triclinic Fe2TlRbBr8 [P-1, #2]
functional: r²SCAN+U+rVV10
magnetic moment per atom: 0.00 μB/atom

BaSr2Ca6 [P-6m2]
functional: r²SCAN
magnetic moment per atom: 0.00 μB/atom

monoclinic CuLi2P2O7 [C2/c, #15]
functional: r²SCAN+U
magnetic moment per atom: 0.00 μB/atom

tetragonal CrPdSbO6 [P42nm, #102]
functional: r²SCAN+U
magnetic moment per atom: 0.00 μB/atom

Sr3Cu3(PO4)4 [P21/c]
functional: r²SCAN+U
magnetic moment per atom: 0.04 μB/atom

tetragonal Zn4Mn12CN3 [P4/mmm, #123]
functional: r²SCAN
magnetic moment per atom: 0.74 μB/atom

cubic RuAlSr2O6 [Fm-3m, #225]
functional: r²SCAN
magnetic moment per atom: 0.00 μB/atom

monoclinic Ce2NaKSe4 [P2/m, #10]
functional: r²SCAN+rVV10
magnetic moment per atom: 0.00 μB/atom

orthorhombic BiLa6Se4 [Cmcm, #63]
functional: r²SCAN+rVV10
magnetic moment per atom: 0.00 μB/atom

orthorhombic MnBiBa2Se5 [Cmc21, #36]
functional: r²SCAN+rVV10
magnetic moment per atom: 0.44 μB/atom

monoclinic Ca3Cr3As4O16 [P21/c, #14]
functional: r²SCAN+U
magnetic moment per atom: 0.00 μB/atom

NiRh3Se8 [C2/m]
functional: r²SCAN+rVV10
magnetic moment per atom: 0.00 μB/atom

trigonal VNb2Ba3O9 [P-3m1, #164]
functional: r²SCAN+U
magnetic moment per atom: 0.00 μB/atom

rhombohedral AmAg3S3 [R-3, #148]
functional: r²SCAN
magnetic moment per atom: 0.86 μB/atom

tetragonal GaNi6Sb [P4/mmm, #123]
functional: r²SCAN
magnetic moment per atom: 0.00 μB/atom

tetragonal Ga2Fe2ScC [P4/mmm, #123]
functional: r²SCAN
magnetic moment per atom: 0.00 μB/atom

cubic CuCo4Nb [F-43m, #216]
functional: r²SCAN
magnetic moment per atom: 0.94 μB/atom

hexagonal Ga3FeHf3Ge2 [P-62m, #189]
functional: r²SCAN
magnetic moment per atom: 0.00 μB/atom

Fr3Ru2O8 [R-3m]
functional: r²SCAN
magnetic moment per atom: 0.23 μB/atom

HfTi6Sn6 [P6/mmm]
functional: r²SCAN
magnetic moment per atom: 0.00 μB/atom

orthorhombic Pd13V3 [Amm2, #38]
functional: r²SCAN
magnetic moment per atom: 0.00 μB/atom

Pt3ScO6 [Cmmm]
functional: r²SCAN
magnetic moment per atom: 0.00 μB/atom

BiFeSbO6 [P312]
functional: r²SCAN+U
magnetic moment per atom: 0.47 μB/atom

triclinic C12H28Cl2CuN4O2 [P-1, #2]
functional: r²SCAN+rVV10
magnetic moment per atom: 0.00 μB/atom

Li3NpO4 [I4/mmm]
functional: r²SCAN+U
magnetic moment per atom: 0.00 μB/atom

PuF5 [I4/m]
functional: r²SCAN+rVV10
magnetic moment per atom: 0.00 μB/atom

NiPd9Sn2 [P4/mmm]
functional: r²SCAN
magnetic moment per atom: 0.18 μB/atom

monoclinic FeSi [P21/c, #14]
functional: r²SCAN
magnetic moment per atom: 0.00 μB/atom
experiment: FeSi (phase not stated): saturation moment per atom 0.1 μB (5 K, disordered alloy, per Fe atom, magnetisation measurements)

monoclinic Fe5Ti3P4 [Pm, #6]
functional: r²SCAN
magnetic moment per atom: 0.00 μB/atom

orthorhombic CeB2O4F [Pbca, #61]
functional: r²SCAN+U
magnetic moment per atom: 0.12 μB/atom

trigonal Np2PaK3O9 [P-3m1, #164]
functional: r²SCAN
magnetic moment per atom: 0.00 μB/atom

monoclinic CoCd2PbF8 [P2/m, #10]
functional: r²SCAN+U
magnetic moment per atom: 0.00 μB/atom